DFT results

With PET-MAD, on structures that it relaxed and DFT didn't, we obtain for the (110) face of molybdenum iron nickel nitride Mo₆Fe₃NiN₂ in P2₁ (remark: on the FeNi side of (110), N next to Fe and Mo, H to Mo) a barrier to splitting adsorbed NH3 by a learned potential, which relaxed the structures of 0.82 eV and a transition-state energy for splitting NH3 by a learned potential, which relaxed the structures of -0.523 eV.